Calculated properties

α-cristobalite SiO₂(101) slab with single (Q3) silanols at a coverage of 4.9 nm⁻², O atom (in C4H10AlO4; bonded to H and O; accepting an H bond from O, donating an H bond to O) of the adsorbed product of the step O-AlMe(OiPr)* + O3 → O-Al(OiPr)(CH2-OOOH)* (earlier: AlMe2(OiPr) monomer binds at O-H and loses Me as CH4), at a coverage of 0.61/nm²; r2SCAN+rVV10 (remark: the product may have lower forms); bond length O-H 0.98 Å; bond length O-O 1.49 Å; hydrogen-bond length from H to its acceptor (accepted from O) 1.51 Å; hydrogen-bond length from H to its acceptor (donated to O) 2.09 Å; height above the adsorbate-free surface's top heavy atom 1.3 Å